Computed values

With DFT-PBEsol, we obtain for Ga$_5$N$_2$As$_3$ in R3m, #160 (at 3 GPa) a min. optical phonon freq. at Γ (imag. as negative) of 42.25 cm⁻¹. Calculations on ZnZrF6 in R-3 with DFT-HSE06 yield a ΔE$_f$ of -3.41 eV per atom. Calculations on Mg$_2$NiAg in P4/mmm, #123 with rSCAN yield a N(E) within ~0.2 eV of E$_F$ of 0.445 states/eV per atom and an average Fermi velocity of 6.566 10⁵ m/s. With DFT-r2SCAN, we obtain for Ba$_2$ZrGeO$_6$ in P4/mmm, #123 an effective mass of electrons of 0.33 m_e. With DFT-PBEsol, we obtain for MnCoTe in F$\bar{4}$3m, #216 (-3% axial strain in the [111] direction) a total magnetic moment per atom of 1.33 μB/atom. With HISS, we obtain for CdPt$_2$In in Pmm2, #25 a min. optical phonon freq. at Γ (imag. as negative) of 25.54 cm⁻¹. Calculations on Cd$_2$Mg$_5$S$_7$ in R3m, #160 with DFT-r2SCAN yield a static k value of 6.9. Calculations on Mg$_2$PtZn in P4/mmm, #123 with DFT-r2SCAN (remark: doubtful) yield an average Fermi velocity of 11.00 10⁵ m/s. Calculations on Cu$_2$Ag in P4/nmm, #129 with DFT-r2SCAN yield a ρλ product along [001] of 7.925 10⁻¹⁶ Ω m². Calculations on Au$_3$NbSeS$_2$Te in Cm, #8 with DFT-HSE06 yield a ΔE$_f$ of -0.42 eV per atom. With DFT-HSE06, we obtain for HfTaAlC in P$\bar{6}$m2, #187 (with the lattice vectors of TiTaAlC) a N(E) within ~0.2 eV of E$_F$ of 0.224 states/eV per atom. Calculations on Rb3K3TeS2Se3 in R3 with DFT (LDA) (remark: doubtful: it includes the strain energy of another functional's geometry) yield a ΔE$_f$ of -0.92 eV per atom. Calculations on BaZnGa in P6$_3$/mmc, #194 (with the lattice vectors of SrZnGa) with DFT-HSE06 (remark: doubtful: it relaxed to a cell whose proportions differ from the given one's by over 8%) yield a min. optical phonon freq. at Γ (imag. as negative) of 63.07 cm⁻¹. Calculations on HfRh$_2$Cu in P4/mmm, #123 with DFT-HSE06 yield a N(E) within ~0.2 eV of E$_F$ of 0.445 states/eV per atom, an average Fermi velocity of 5.001 10⁵ m/s, a G$_{VRH}$ of 92.28 GPa, a Hill-averaged Young's modulus of 240.4 GPa, a C$_{11}$ of 294.1 GPa and a C$_{12}$ of 139.4 GPa. Calculations on ScCo$_3$B in Pm$\bar{3}$m, #221 with DFT-PBEsol yield a V/N of 11.1 Å^3/atom. Calculations on MgZnCd$_2$Te$_4$ in Cm, #8 with DFT-PBEsol yield a ΔE$_f$ of -0.49 eV per atom.